Simulation summary

Crystal; Space group; Case; Functional; Surface energy γ [J/m2]
HCdOF; Pmn21, No. 31; (010) surface plane, 11.0 Å film; DFT-HSE06; 0.3
Pd8Zn2As; Immm; (001) surface, 13.2 Å film; DFT-PBEsol; 1.5